First-principles data

r²SCAN+rVV10 with HSE06 band edges gives In on Cd's site in Cu2CdSnTeSe3 (Cm) a transition level above valence band (+1/0) of 0.59 eV and a transition level below conduction band (+1/0) of 0.01 eV.
r²SCAN with HSE06 band edges gives Te vacancy in Sr2MgTeO6 (C2/m) a transition level above valence band (+4/+3) of 0.22 eV, a transition level below conduction band (+4/+3) of 4.37 eV, a transition level above valence band (+3/+2) of 1.05 eV, a transition level below conduction band (+3/+2) of 3.54 eV, a transition level above valence band (-1/-2) of 2.42 eV and a transition level below conduction band (-1/-2) of 2.17 eV.
HSE06 predicts that N incorporated on the O sublattice (NO) in GeO6S2 (P21/c) (at (0.28, 0.17, 0.97) on a 4e lattice site) has a transition level above valence band (+1/0) of 1.60 eV, a transition level below conduction band (+1/0) of 3.47 eV, a transition level above valence band (0/-1) of 2.50 eV and a transition level below conduction band (0/-1) of 2.56 eV.
r²SCAN with HSE06 band edges gives a vacant Ta site (VTa) in hexagonal perovskite Ba5O15Ta4 (Wyckoff position 2d (1/3, 2/3, 0.9)) (remark: further charges may be stable) a transition level above valence band (+1/0) of 0.69 eV, a transition level below conduction band (+1/0) of 3.84 eV, a transition level above valence band (0/-2) of 1.38 eV, a transition level below conduction band (0/-2) of 3.15 eV, a transition level above valence band (-2/-5) of 1.43 eV and a transition level below conduction band (-2/-5) of 3.10 eV.
r²SCAN with HSE06 band edges gives H in an interstitial position (H_{i}) in GaN4PZn2 (I-4) a transition level above valence band (+1/-1) of 3.03 eV and a transition level below conduction band (+1/-1) of 0.85 eV.
HSE06 gives Hf incorporated on the Al sublattice complexed with Zr incorporated on the Al sublattice (HfAl–ZrAl) in corundum (alumina) a transition level above valence band (+2/+1) of 5.11 eV, a transition level below conduction band (+2/+1) of 3.00 eV, a transition level above valence band (+1/0) of 5.84 eV, a transition level below conduction band (+1/0) of 2.27 eV, a transition level above valence band (0/-1) of 6.77 eV and a transition level below conduction band (0/-1) of 1.34 eV.
HSE06 gives Cl incorporated on the O sublattice (ClO) in baddeleyite-type titanium dioxide (P21/c) (at (0.44, 0.18, 0.65) on a 4e lattice site) (remark: further charges may be stable) a transition level above valence band (+1/0) of 3.30 eV and a transition level below conduction band (+1/0) of 0.54 eV.
r²SCAN+rVV10 with HSE06 band edges predicts that interstitial H in 3R-MoS2 (R3m) has a transition level above valence band (+1/0) of 0.94 eV, a transition level below conduction band (+1/0) of 0.48 eV, a transition level above valence band (0/-1) of 1.14 eV and a transition level below conduction band (0/-1) of 0.28 eV.
r²SCAN with HSE06 band edges predicts that Zr on In's site in In(SeO3)(OH) (P-1) (site 2i at 0.31 0.69 0.49) has a transition level above valence band (+1/-1) of 4.03 eV and a transition level below conduction band (+1/-1) of 1.14 eV.
r²SCAN with HSE06 band edges gives a S antisite on the Sn site (SSn) in KPS4Sn (P21/c) (remark: further charges may be stable) a transition level above valence band (0/-2) of 1.04 eV and a transition level below conduction band (0/-2) of 1.51 eV.
HSE06 gives Nb incorporated on the Te sublattice (NbTe) in thallium tellurite (P21/c) a transition level above valence band (+1/-1) of 2.00 eV and a transition level below conduction band (+1/-1) of 1.10 eV.
HSE06 gives N incorporated on the S sublattice (NS) in strontium trisulfide (P-421m) (at (0.18, 0.68, 0.47) on a 4e lattice site) a transition level above valence band (+1/0) of 0.63 eV, a transition level below conduction band (+1/0) of 1.95 eV, a transition level above valence band (0/-1) of 1.68 eV and a transition level below conduction band (0/-1) of 0.91 eV.